* TlP<sub>2</sub> [No. 14]: r2SCAN shifted to the HSE06 gap+SOC static refractive index n(0) 3.72, electronic dielectric constant 13.8, refractive index n (λ = 589 nm) 4.50, long-wavelength birefringence 0.382, optical birefringence at 589 nm 0.571, threshold energy for direct absorption of 1 per micrometer 0.86 eV